Within PBE0-D3(BJ) on r2SCAN+rVV10 geometries, one He atom in amorphous phase of Si4O5N2 (remark: not checked against measurements; a learned potential made the glass) is found to have a median E_a for permeation (highest transition state on the easiest route through the glass vs. the free gas, n = 5 cells) of 0.38 eV and a median diffusion barrier over 5 cells (highest point on the lowest-barrier path through the glass, relative to the lowest-energy site) of 0.43 eV. Within optB86b-vdW, bilayer ZrSe2 stacked AbC AcB with one layer rotated in plane by 180° (compressed along the stacking direction at 4 GPa, stacking written bottom first, anions in caps) (remark: not checked against measurements) is found to have a valence band edge E_v relative to the vacuum above the top surface of -5.617 eV and a CBM energy referenced to the top-surface vacuum level of -5.267 eV. hydrogen interstitial (H_i) in a-In-Ga-Zn-O with In:Ga:Zn = 1:3:6 (S6 (154-atom structural model)) was studied in HSE06 (relaxed in HSE06) + transition-state theory with r2SCAN prefactors (remark: a learned potential made the glass; the activation energy is too high, to judge by measurements), where its E_a of defect diffusion in charge state +1, 100–400 °C equals 0.93 eV and its log10 of the Arrhenius prefactor of the diffusivity in cm²/s for charge +1 between 100 and 400 °C equals -1.5. Within r2SCAN+rVV10, one Cs atom on free-standing pristine graphene (where it lands, in a periodic sheet of 72 atoms) is found to have a vacuum level on the atom's side minus Fermi level of 2.07 eV.